Calculated properties

compound; system; functional; remark; shortest bond from adsorbate Cl to surface Sn [Å]; largest change in Si-Cl bond length on adsorption [Å]; largest change in Si-H bond length on adsorption [Å]
SiH2Cl2 adsorption on clean P4_2/mnm SnO2(110); 0.78 intact molecules per nm²; r²SCAN+rVV10; at best metastable, as a reacted form is lower in r2SCAN+rVV10; 2.83; 0.038; -0.013